First-principles data

We ran r²SCAN on InAl3P2As2 [P-4m2] and found that its computed bandgap is 1.65 eV. When rhombohedral Ba2ClCuO2 [#166] is calculated with AM05 (remark: without LO-TO splitting), the top zone-centre optical mode is 642 cm-1.